Calculated properties

## the reaction Al(CH3CH(CH2)CH3)3* + Ti(N(CH3)2)2Cl2* → Al(CH3CH(CH2)CH3)3Cl* + Ti(N(CH3)2)2Cl* on Al-terminated Al3Ti(110)
r²SCAN+rVV10//rev-vdW-DF2 results
remark: this method puts whole depositions too far uphill
reaction energy (each species adsorbed separately): 0.11 eV

## bare iridium (111) facet, etch step HBr(g) → Br (on 3 Ir) + H (on 1 Ir) (HBr breaking its H-Br bond), 1.02 nm^2 surface supercell
r²SCAN+rVV10 results
remark: not checked against measurements
reaction energy (from the separated reactants to the product): -1.86 eV

## Al(CH$_{3}$)$_{2}$ClI* → Al(CH$_{3}$)ClI* + CH$_{3}$* on Al-terminated Al$_{3}$Ta(110)
r²SCAN+rVV10//rev-vdW-DF2 results
remark: this method puts whole depositions too far uphill
reaction energy (each species adsorbed separately): -0.46 eV

## PF$_{2}$O(ads) → PFO(ads) + F(ads) on the Ru(0001) surface
rev-vdW-DF2 results
remark: not checked against measurements
reaction energy (each species adsorbed separately): 0.16 eV